Simulation summary

reaction Ir(cod)(Cp)* → Ir(Cp)* + cod* on Ir(111) precovered with 1.2 (Cp) per nm², 1.61 nm² cell, cod: 1,5-cyclooctadiene; harmonic transition-state theory on RPBE//rev-vdW-DF2 (remark: a stray imaginary mode, so a lower structure may lie near; DFT didn't follow the whole path; may be too fast, as any rise to the separated fragments isn't counted; the reactant is unbound in this method, so this means little); log10 of the rate constant of the forward reaction in s⁻¹ at 200 °C: -14.0; log10 of the rate constant of the forward reaction in s⁻¹ at 300 °C: -9.1; log10 of the rate constant of the forward reaction in s⁻¹ at 400 °C: -5.7
reaction Ru(cymene)(tmm)* → Ru(cyclo[C(CH(CH3)2)CHCHC(CH2)CHCH])(tmm)* + H* on Ru(0001) precovered with 7.5 NH per nm², 1.59 nm² cell, cymene: p-cymene, tmm: trimethylenemethane; harmonic transition-state theory on RPBE//rev-vdW-DF2 (remark: the layer has a lower arrangement that the search missed; may be too fast, as any rise to the separated fragments isn't counted; the reactant is unbound in this method, so this means little); log10 of the rate constant of the forward reaction in s⁻¹ at 200 °C: -13.0; log10 of the rate constant of the forward reaction in s⁻¹ at 300 °C: -8.6; log10 of the rate constant of the forward reaction in s⁻¹ at 400 °C: -5.5